Within MACE-MPA-0 (machine-learned potential), Ti$_6$CuSn$_2$ in P$\bar{6}$2m is found to have a lowest q = 0 optical phonon frequency ν$_{opt}$ (minus sign if imaginary) of 75.57 1/cm.
Within SevenNet-l3i5+D3(BJ) (machine-learned potential), SbAsS2F2 in Pmn21 (remark: doubtful: it relaxed to a cell whose proportions differ from the given one's by over 8%) is found to have a lowest q = 0 optical phonon frequency ν$_{opt}$ (minus sign if imaginary) of -47.09 1/cm.
BaZnTe2O7 in Ama2 (at 2.5 GPa) was studied in r2SCAN meta-GGA, where its lowest q = 0 optical phonon frequency ν$_{opt}$ (minus sign if imaginary) equals 62.72 1/cm, its mean high-frequency relative permittivity equals 4.029 and its orientationally averaged refractive index in the long-wavelength limit equals 2.007.
Within DFT (PBEsol), Ba$_3$Pd$_3$Zn$_3$GaSi$_2$ in Cm is found to have a lowest q = 0 optical phonon frequency ν$_{opt}$ (minus sign if imaginary) of 40.09 1/cm.
KZrF$_5$ in Immm ((001)-plane biaxial strain: -1.5%) was studied in r2SCAN meta-GGA, where its lowest q = 0 optical phonon frequency ν$_{opt}$ (minus sign if imaginary) equals 16.01 1/cm, its mean high-frequency relative permittivity equals 1.890 and its orientationally averaged refractive index in the long-wavelength limit equals 1.375.
Within DFT (PBEsol), orthorhombic BaSrCdP2 in Cmc2_1, no. 36 (lattice parameters set to BaSrZnP2 values) is found to have a lowest q = 0 optical phonon frequency ν$_{opt}$ (minus sign if imaginary) of 72.45 1/cm.
C$_2$HgN$_2$ in I$\bar{4}$2d (at a pressure of 0.5 GPa) was studied in r²SCAN+D3(BJ), where its lowest q = 0 optical phonon frequency ν$_{opt}$ (minus sign if imaginary) equals 40.00 1/cm.
Within DFT (PBEsol), Rb$_2$PdF$_5$ in P4/mmm (+2.4% biaxial strain in (100), no Poisson relaxation) is found to have a lowest q = 0 optical phonon frequency ν$_{opt}$ (minus sign if imaginary) of 32.82 1/cm.
Zn3Al in P63/mmc was studied in DFT (PBEsol), where its lowest q = 0 optical phonon frequency ν$_{opt}$ (minus sign if imaginary) equals 74.23 1/cm.
Within DFT-LDA, Rb3ClBr2 in P-3m1 (at 0.5 GPa) is found to have a lowest q = 0 optical phonon frequency ν$_{opt}$ (minus sign if imaginary) of 57.53 1/cm, a mean high-frequency relative permittivity of 2.701, an orientationally averaged refractive index in the long-wavelength limit of 1.644 and an extraordinary minus ordinary refractive index of -0.001.
Mg$_3$HgS$_3$Te in Pmm2 was studied in SevenNet-0 (machine-learned potential), where its lowest q = 0 optical phonon frequency ν$_{opt}$ (minus sign if imaginary) equals 26.77 1/cm.
BaMg$_2$Au in R3m was studied in DFT (PBEsol), where its lowest q = 0 optical phonon frequency ν$_{opt}$ (minus sign if imaginary) equals 56.14 1/cm, its phonon-limited basal-plane resistivity at 300 K equals 25.06 μΩ-cm, its phonon-limited resistivity along the c axis at 300 K equals 63.71 μΩ-cm, its electron-phonon coupling parameter equals 0.510 and its average distance an electron travels between collisions at 300 K equals 5.648 nm.
SrCdF$_4$ in I4$_1$/a was studied in HSE06 hybrid DFT, where its lowest q = 0 optical phonon frequency ν$_{opt}$ (minus sign if imaginary) equals 48.89 1/cm.
InS (indium monosulfide) in R$\bar{3}$m (sheared by +1.5% between the [11$\bar{2}$0] and [0001] axes) was studied in DFT-LDA, where its lowest q = 0 optical phonon frequency ν$_{opt}$ (minus sign if imaginary) equals 46.31 1/cm.
Within vdW-DF-cx, Ni$_3$InSn$_2$ in P6/mmm is found to have a lowest q = 0 optical phonon frequency ν$_{opt}$ (minus sign if imaginary) of 76.19 1/cm.
Within r2SCAN meta-GGA, AgMg$_2$GaO$_4$ in I$\bar{4}$2m (sheared by +1.12% between the [001] and [100] axes) is found to have a lowest q = 0 optical phonon frequency ν$_{opt}$ (minus sign if imaginary) of 88.48 1/cm.
Y$_3$FeSb in Pm$\bar{3}$m was studied in DFT-LDA, where its lowest q = 0 optical phonon frequency ν$_{opt}$ (minus sign if imaginary) equals 69.93 1/cm.
MoRh$_3$Al$_2$ in P4/mmm was studied in HSE06 hybrid DFT, where its lowest q = 0 optical phonon frequency ν$_{opt}$ (minus sign if imaginary) equals 118.8 1/cm.
Within r2SCAN meta-GGA, InMoO$_4$F in C2/m (at a pressure of 1.5 GPa) is found to have a lowest q = 0 optical phonon frequency ν$_{opt}$ (minus sign if imaginary) of 27.52 1/cm, a mean high-frequency relative permittivity of 3.110 and an orientationally averaged refractive index in the long-wavelength limit of 1.764.
Within MACE-MPA-0 (machine-learned potential), L12 NbZn$_3$ in Pm$\bar{3}$m is found to have a lowest q = 0 optical phonon frequency ν$_{opt}$ (minus sign if imaginary) of 147.6 1/cm.
Within DFT (PBEsol), ZrGeO$_4$ (zirconium germanate) in I$\bar{4}$m2 is found to have a lowest q = 0 optical phonon frequency ν$_{opt}$ (minus sign if imaginary) of 153.0 1/cm, a mean high-frequency relative permittivity of 4.447, an average κ$_L$ at 300 K of 10.01 W/mK, an in-plane (⊥ c) lattice thermal conductivity at 300 K of 10.89 W/mK, an isotopically pure lattice thermal conductivity κ$_{pure}$ at 300 K, averaged over x, y and z of 10.09 W/mK and an orientationally averaged refractive index in the long-wavelength limit of 2.109.
Within MACE-MPA-0 (machine-learned potential), MgCu$_2$GeTe$_4$ in I$\bar{4}$2m ((001)-plane biaxial strain: +3%) is found to have a lowest q = 0 optical phonon frequency ν$_{opt}$ (minus sign if imaginary) of 49.86 1/cm.
Within DFT (PBEsol), La$_2$CoNiO$_6$ in R$\bar{3}$ (sheared by +1.2% between the [11$\bar{2}$0] and [1$\bar{1}$00] axes) (remark: doubtful) is found to have a lowest q = 0 optical phonon frequency ν$_{opt}$ (minus sign if imaginary) of 43.03 1/cm.
Within r2SCAN meta-GGA, wurtzite silicon carbide (uniaxial strain ∥ [1$\bar{1}$00]: -1.6%) is found to have a lowest q = 0 optical phonon frequency ν$_{opt}$ (minus sign if imaginary) of 269.8 1/cm, an average κ$_L$ at 300 K of 504.0 W/mK, an in-plane (⊥ c) lattice thermal conductivity at 300 K of 533.6 W/mK, a κ$_L$,c(300 K) of 444.8 W/mK and an isotopically pure lattice thermal conductivity κ$_{pure}$ at 300 K, averaged over x, y and z of 573.7 W/mK. Experimentally, unstrained SiC (6H, P63mc) has a thermal conductivity of 4.9 W/(cm K) (in the basal plane, 298 K) and a thermal conductivity of 273 W/(m K) (single crystal, along c, 300 K, semi-insulating). Experimentally, unstrained SiC (phase not stated) has a thermal conductivity of 4.9 W/(cm K), or 490 W/(m K) (substrate).